Calculated properties

Crystal; Symmetry; Functional; Remark; Formation energy per atom [eV/atom]
Mn1 Rh2; C2/m, No. 12; r2SCAN; not the ground state; -0.2
IrZn2; Fm-3m; SevenNet-0 (machine-learned potential); -; 0.1